First-principles data

With HSE06 on r2SCAN+rVV10 geometries, we obtain for a stack of α-In2Se3-type Ga2Se3 (fourfold side up), α-In2Se3-type Ga2Se3 (fourfold side down) and α-In2Se3-type Ga2Se3 (fourfold side up) (bottom to top) in AcBbA BcCaB CbAaC stacking (stacking sequence read from the bottom up, capital letters denote anions) (remark: not checked against measurements) a calculated band gap of 1.60 eV. Calculations on orthorhombic Pca2_1 ZrO2 with Y and Ti on 12.5% and 6.25% of the cation sites and compensating V_O on 3.12% of the O sites (zero stress, single Zr26Y4Ti2O62 SQS, homogeneous polarization switching via Pbcm, O ions crossing the cation planes) with HSE06 on r2SCAN+rVV10 geometries (remark: the polar phase is strongly distorted) yield a calculated band gap (at the transition state) of 4.71 eV. With LDA, we obtain for tetragonal (P42/nmc) ZrO2 with Sn on 3.12% of the cation sites (stress-free, one quasi-random Zr31SnO64 cell) (remark: not checked against measurements) a calculated band gap (counting any defect levels) of 4.06 eV. Calculations on monoclinic (P21/c) ZrO2 with La on 6.25% of the cation sites, Ti on 3.12% of the cation sites and compensating vacancies on 1.56% of the O sites (stress-free, one quasi-random Zr29La2TiO63 cell) with LDA (remark: not checked against measurements) yield a calculated band gap (counting any defect levels) of 2.80 eV. Calculations on the 180° domain wall on (11-20) in wurtzite ZnO (the armchair inversion boundary, at +1% biaxial strain across the polar axis) with HSE06 on r2SCAN+rVV10 geometries (remark: not checked against measurements; small changes of the gap are unreliable) yield a calculated band gap (of a single domain, on the supercell's k-mesh) of 2.52 eV, a calculated band gap (with the walls, on the supercell's k-mesh) of 2.53 eV, a valence band edge relative to a single domain's of 0.02 eV and a conduction band edge relative to a single domain's of 0.03 eV. Calculations on ZB AlN containing 16.7% calcium and 16.7% hafnium (cation basis) (relaxed lattice parameters and positions (zero stress), one Al32Ca8Hf8N48 SQS, no configurational averaging) with HSE06 on r2SCAN+rVV10 geometries (remark: this method missed its lab check) yield a calculated band gap (counting any defect levels) of 2.92 eV. Calculations on vacancy-compensated Al-doped ZrO2 (monoclinic, P21/c) with 6.25% Al on cation sites and 1.56% vacancies on O sites (relaxed lattice parameters and positions (zero stress), one Zr30Al2O63 SQS, no configurational averaging) with HSE06 on r2SCAN+rVV10 geometries (remark: not checked against measurements) yield a calculated band gap (counting any defect levels) of 5.21 eV. With r2SCAN+rVV10, we obtain for rock salt ZnO with Mg on 41.7% of the cation sites (stress-free, one quasi-random Zn28Mg20O48 cell) (remark: the same calculation in HSE06 missed its lab check) a calculated band gap (counting any defect levels) of 2.56 eV. With HSE06 on r2SCAN+rVV10 geometries, we obtain for polar orthorhombic (Pca21) Hf0.5Zr0.5O2 with Al on 6.25% of the cation sites and compensating vacancies on 1.56% of the O sites ((001) film at +2% biaxial strain, one quasi-random Hf15Zr15Al2O63 cell, uniform polarization reversal through the tetragonal structure) (remark: the tetragonal structure is distorted) a calculated band gap (at the transition state) of 5.01 eV. Calculations on tetragonal (P42/nmc) Hf0.5Zr0.5O2 with Ba on 3.12% of the cation sites and compensating vacancies on 1.56% of the O sites (clamped to the polar phase's (111) plane at +2% biaxial strain, in its own lowest orientation, one quasi-random Zr16Hf15BaO63 cell) with r²SCAN (remark: not checked against measurements; the tetragonal cell is distorted, and is tetragonal only on average) yield a calculated band gap (counting any defect levels) of 4.32 eV. With HSE06, we obtain for polar orthorhombic (Pca21) ZrO2 with Ta on 6.25% of the cation sites and N on 3.12% of the anion sites (stress-free, one quasi-random Zr30Ta2O62N2 cell) (remark: not checked against measurements) a calculated band gap (counting any defect levels) of 4.89 eV. Calculations on antipolar orthorhombic (Pbca) HfO2 with La on 6.25% of the cation sites, Sc on 6.25% of the cation sites and compensating vacancies on 3.12% of the O sites (stress-free, one quasi-random Hf28La2Sc2O62 cell) with PBEsol (remark: not checked against measurements) yield a calculated band gap (counting any defect levels) of 3.59 eV. With HSE06 on r2SCAN+rVV10 geometries, we obtain for the 180° domain wall on (10-10) in wurtzite AlP (the zigzag inversion boundary IDB*, at +3% biaxial strain across the polar axis) (remark: not checked against measurements; small changes of the gap are unreliable) a calculated band gap (of a single domain, on the supercell's k-mesh) of 2.44 eV, a calculated band gap (with the walls, on the supercell's k-mesh) of 2.35 eV, a valence band edge relative to a single domain's of 0.07 eV and a conduction band edge relative to a single domain's of -0.03 eV. With HSE06 on r2SCAN+rVV10 geometries, we obtain for yttrium-doped wurtzite Al0.67Sc0.33N (4.17% of cation sites) (stress-free, one Al30Sc16Y2N48 SQS, homogeneous ferroelectric reversal along the path through the layered-hexagonal nonpolar reference) a calculated band gap (at the transition state) of 2.62 eV. Calculations on polar orthorhombic (Pca21) ZrO2 with La on 6.25% of the cation sites, Ge on 3.12% of the cation sites and compensating vacancies on 1.56% of the O sites (stress-free, one quasi-random Zr29La2GeO63 cell) with HSE06 on r2SCAN+rVV10 geometries (remark: not checked against measurements) yield a calculated band gap (counting any defect levels) of 5.31 eV. With r2SCAN+rVV10, we obtain for the 180° (110) wall between ferroelectric domains of Pca21 orthorhombic ZrO2 (with the tetragonal pattern reversed and the polar layers in register) (remark: not checked against measurements) a calculated band gap (of a single domain, on the supercell's k-mesh) of 4.44 eV, a calculated band gap (with the walls, on the supercell's k-mesh) of 4.42 eV, a valence band edge relative to a single domain's of -0.02 eV and a conduction band edge relative to a single domain's of -0.04 eV. Calculations on the RP-type layered perovskite Sr5Ti4O13 ((001) film at +3% biaxial strain, space group Cmc21) with HSE06 on r2SCAN+rVV10 geometries (remark: not checked against measurements) yield a calculated band gap of 3.79 eV. With HSE06 on r2SCAN+rVV10 geometries, we obtain for antipolar orthorhombic (Pbca) ZrO2 with Sr on 3.12% of the cation sites and compensating vacancies on 1.56% of the O sites (clamped to the polar phase's (111) plane at +3% biaxial strain, in its own lowest orientation, one quasi-random Zr31SrO63 cell) (remark: not checked against measurements) a calculated band gap (counting any defect levels) of 5.21 eV. Calculations on Sn-doped monoclinic Hf0.5Zr0.5O2 (P21/c) with 6.25% of cation sites substituted (Hf15Zr15Sn2O64 SQS supercell, one configuration, matched to the polar phase's (001) plane at -2% biaxial strain, own lowest-energy orientation) with LDA (remark: not checked against measurements) yield a calculated band gap (counting any defect levels) of 3.65 eV. With HSE06 on r2SCAN+rVV10 geometries, we obtain for rock salt AlN with In on 25% of the cation sites (stress-free, one quasi-random Al36In12N48 cell) (remark: this method missed its lab check) a calculated band gap (counting any defect levels) of 4.37 eV. With HSE06 on r2SCAN+rVV10 geometries, we obtain for Pca2₁ ZrO2 with 6.25% Ge on the cation sites ((001) film, equibiaxial strain +2%, one SQS realization (Zr30Ge2O64), lowest unconstrained path found for polarization switching in 32 f.u.) a calculated band gap (at the transition state) of 5.50 eV. Calculations on bulk polar (Pca21) Hf0.5Zr0.5O2 (ordered alloy, at -2% biaxial strain in its (111) plane) with HSE06 on r2SCAN+rVV10 geometries (remark: not checked against measurements) yield a calculated band gap of 5.77 eV. With r²SCAN, we obtain for HfO2 in the monoclinic P21/c phase, Nb substituting on 6.25% of cation sites and N on 3.12% of anion sites (relaxed lattice parameters and positions (zero stress), one Hf30Nb2O62N2 SQS, no configurational averaging) (remark: not checked against measurements) a calculated band gap (counting any defect levels) of 3.56 eV. With HSE06, we obtain for P21/c ZrO2 co-doped with 3.12% Gd and 3.12% Sc on the cation sublattice, charge-compensated by vacancies on 1.56% of O sites (relaxed lattice parameters and positions (zero stress), one Zr30GdScO63 SQS, no configurational averaging) (remark: not checked against measurements; 4f levels left out) a calculated band gap (counting any defect levels) of 5.15 eV. Calculations on (Ca, Mo)-codoped t-HfO2 (P42/nmc) with dopants on 6.25% and 6.25% of cation sites, respectively (relaxed lattice parameters and positions (zero stress), one Hf28Ca2Mo2O64 SQS, no configurational averaging) with PBEsol (remark: not checked against measurements; the tetragonal cell is distorted, and is tetragonal only on average) yield a calculated band gap (counting any defect levels) of 2.22 eV. Calculations on antipolar orthorhombic (Pbca) Hf0.5Zr0.5O2 with Gd on 12.5% of the cation sites and Nb on 12.5% of the cation sites (stress-free, one quasi-random Hf12Zr12Gd4Nb4O64 cell) with r2SCAN+rVV10 (remark: not checked against measurements; 4f levels left out) yield a calculated band gap (counting any defect levels) of 3.31 eV. Calculations on tetragonal-phase Hf0.5Zr0.5O2 (P42/nmc) with substitutional nitrogen on 3.12% of the anion sublattice and 1.56% of oxygen sites left empty as compensating vacancies (Hf16Zr16O61N2 SQS supercell, one configuration, matched to the polar phase's (001) plane at 0% biaxial strain, own lowest-energy orientation) with HSE06 on r2SCAN+rVV10 geometries (remark: not checked against measurements; the tetragonal cell is distorted, and is tetragonal only on average) yield a calculated band gap (counting any defect levels) of 5.18 eV. With HSE06 on r2SCAN+rVV10 geometries, we obtain for Y,Ta-codoped polar orthorhombic Hf0.5Zr0.5O2 (Pca2₁) with 3.12% Y and 3.12% Ta on the cation sites (zero stress, one Hf15Zr15YTaO64 SQS supercell, coherent switching path through the t-phase) a calculated band gap (at the transition state) of 5.52 eV. Calculations on lutetium-doped wurtzite Al0.67Sc0.33N (12.5% of cation sites) (stress-free, one Al26Sc16Lu6N48 SQS, homogeneous ferroelectric reversal along the path through the layered-hexagonal nonpolar reference) with HSE06 on r2SCAN+rVV10 geometries yield a calculated band gap (at the transition state) of 2.29 eV. Calculations on tetragonal (P42/nmc) ZrO2 doped with V on 12.5% of the cation sites and charge-compensating vacancies on 3.12% of the cation sites (relaxed lattice parameters and positions (zero stress), one Zr27V4O64 SQS, no configurational averaging) with PBEsol (remark: not checked against measurements; the tetragonal cell is distorted, and is tetragonal only on average) yield a calculated band gap (counting any defect levels) of 2.14 eV. With HSE06 on r2SCAN+rVV10 geometries, we obtain for wurtzite AlN with Sc on 41.7% of the cation sites, with the dopants filling adjacent basal planes in turn (stress-free, Al28Sc20N48 cell, lowest unconstrained path found for polarization reversal in 48 formula units) a calculated band gap (at the transition state) of 3.71 eV. Calculations on halite-type Al0.67Sc0.33N with lutetium replacing 4.17% of the host cations (relaxed lattice parameters and positions (zero stress), one Al30Sc16Lu2N48 SQS, no configurational averaging) with HSE06 on r2SCAN+rVV10 geometries (remark: this method missed its lab check) yield a calculated band gap (counting any defect levels) of 2.26 eV.